Computed values

With r²SCAN, we obtain for Pb₄CdS₃Se₂ in I4/mmm, No. 139 (ε_[001] = +1.2%, uniaxial) an average volume per atom of 27.2 A^3/atom.

Calculations on Hg₃Zn₅S₆Te₂ in P3m1, No. 156 (ε_[0001] = +0.5%, uniaxial) with GGA-PBEsol yield a strain energy per atom of 0.165 meV atom⁻¹ and a uniaxial tensile stress (negative in compression) of 0.449 GPa.

With GFN1-xTB (tight binding), we obtain for Ga4AlInN6 in R3 (-1% biaxial strain in the (11-20) plane) an average volume per atom of 13.3 A^3/atom.

With PET-OMat-S (machine-learned potential), we obtain for Sc₄PtNi₂Ga in R3̄m, No. 166 a frequency of the lowest Γ-point optical mode (negative values denote imaginary frequencies) of 50.28 cm⁻¹.

Calculations on FeGaI₆ in Cm, No. 8 (at p = 1 GPa) with HSE06+D3 yield an average volume per atom of 40.8 A^3/atom.

Calculations on In₅Ga₃As₈ in Pmm2, No. 25 with SevenNet-l3i5 (machine-learned potential) yield an average volume per atom of 27.4 A^3/atom.

With r²SCAN, we obtain for In₃B₂NAs₄ in Imm2, No. 44 a heat of formation of 0.23 eV atom⁻¹.

Calculations on In₄B₃As₇ in R3m, No. 160 with GGA-PBEsol yield a heat of formation of 0.24 eV atom⁻¹.